Computed values

compound & system & functional & remark & core-level O 1s binding-energy shift (relative to its element's mean in the defect-free film) [eV] \\
\hline
melt-quenched amorphous InGaZnO$_4$ (quench rate 270 K/ps) & O atom (neighbours Ga at 1.82 Å (which has 4 O), In at 2.14 Å (5 O), In at 2.20 Å (6 O)), sample 4, generated by quenching, no defect introduced & HSE06 ΔSCF on r2SCAN geometries & not checked against measurements; a learned potential made the glass & -0.44 \\